First-principles data

CdMn3Se4 (space group P3m1, #156) | GGA-PBE | formation enthalpy -0.40 eV per atom
Pt2Co2SiTi3 (space group Pm, #6) | PET-OMat-S (machine-learned potential) | formation enthalpy -0.62 eV per atom
LaLu2ScO6 (space group P3m1, #156) | GGA-PBE | formation enthalpy -3.46 eV per atom
ZrSn2PtS8 (space group C2/m, #12) | PET-OMAD-S (machine-learned potential) | formation enthalpy -0.67 eV per atom
LuTaO4 (space group Pc, #7) | GGA-PBEsol (remark: doubtful: it includes the strain energy of another functional's geometry) | formation enthalpy -3.32 eV per atom
HfTi2SnS8 (space group C2/m, #12) | GGA-PBE | formation enthalpy -1.07 eV per atom
MnPtNi6 (space group P4/mmm, #123) | PET-OMat-S (machine-learned potential) | formation enthalpy -0.09 eV per atom
ZrHf2TiO8 (space group C222, #21) | TPSS (remark: doubtful: it includes the strain energy of another functional's geometry) | formation enthalpy -3.42 eV per atom
CsLiPb2Cl6 (space group P4/mmm, #123) | PET-OMat-S (machine-learned potential) | formation enthalpy -1.47 eV per atom
ordered Ta0.5Nb0.5Al3 (space group C2, #5) | r2SCAN+rVV10 (remark: doubtful: it includes the strain energy of another functional's geometry) | formation enthalpy -0.43 eV per atom
BaSnO2 (space group R3m, #160) | LDA (remark: doubtful: it includes the strain energy of another functional's geometry) | formation enthalpy -2.02 eV per atom
ordered Sn0.25Ge0.75 (space group I-42d, #122) | GGA-PBE | formation enthalpy 0.02 eV per atom
B33 CuZr | GGA-PBEsol | formation enthalpy -0.14 eV per atom
KPtIn (space group F-43m, #216) | SevenNet-0 (machine-learned potential) | formation enthalpy -0.15 eV per atom
ordered Ge0.75Si0.25 (space group P3m1, #156) | LDA | formation enthalpy 0.02 eV per atom
TaSiC2 (space group P63mc, #186) | SevenNet-l3i5 (machine-learned potential) | formation enthalpy -0.02 eV per atom
C11Si (space group Cm, #8) | PET-OMat-S (machine-learned potential) | formation enthalpy 0.29 eV per atom
InB2N3 (space group P63/mmc, #194) | rev-vdW-DF2 | formation enthalpy 0.31 eV per atom
HfNbTi2O8 (space group C222) | TPSS (remark: doubtful: it includes the strain energy of another functional's geometry) | formation enthalpy -2.98 eV per atom
FeCr2CSn (space group P4/mmm) | revPBE (remark: doubtful: it includes the strain energy of another functional's geometry) | formation enthalpy 0.10 eV per atom
CdCrSe2 (space group R3m) | r²SCAN (remark: doubtful: it includes the strain energy of another functional's geometry) | formation enthalpy -0.58 eV per atom
Ga6AlP2As5 (space group Cm, #8) | GGA-PBE | formation enthalpy -0.38 eV per atom
GeBi2Te4 (space group I-4m2, #119) | GGA-PBE | formation enthalpy -0.06 eV per atom [experiment: GeBi2Te4 (R-3m): formation enthalpy = -114 kJ/mol]
TlGaSb2 (space group P4/mmm) | GGA-PBEsol | formation enthalpy 0.10 eV per atom